Simulation summary

Compound  Space group  System  Method  Result
cubic GaSb  F-43m  recoiling Sb atom, 13.1 eV transferred to an atom coordinated to 4 Ga, single event, 144 atoms per cell, 0 K, initial momentum along [0.75 0.4 1], 54° off the direction to a bonded atom, Sb lying 4.1 Å downrange at a lateral offset of 1.4 Å  r2SCAN molecular dynamics  primary knock-on atom (PKA) kinetic energy Ek at a simulation time of 859.19 fs 0.68 eV; primary knock-on atom (PKA) kinetic energy Ek at a simulation time of 1294.19 fs 0.07 eV
BN  -  recoiling B atom, h-BN structure, bonded to 3 N, 192-atom cell, 0 K, r2SCAN+rVV10 lattice parameters, PKA direction [0.37 -1 0.63 0.62] in four-index notation, 58° off-bond, 0.6 Å impact parameter on the N atom 4.1 Å ahead, individual trajectory, recoil energy 39.1 eV  r2SCAN molecular dynamics  primary knock-on atom (PKA) kinetic energy Ek at a simulation time of 22.89 fs 1.72 eV; primary knock-on atom (PKA) kinetic energy Ek at a simulation time of 35.22 fs 1.88 eV; primary knock-on atom (PKA) kinetic energy Ek at a simulation time of 51.01 fs 1.80 eV; primary knock-on atom (PKA) kinetic energy Ek at a simulation time of 77.38 fs 0.63 eV; primary knock-on atom (PKA) kinetic energy Ek at a simulation time of 114.76 fs 0.23 eV; primary knock-on atom (PKA) kinetic energy Ek at a simulation time of 171.68 fs 0.04 eV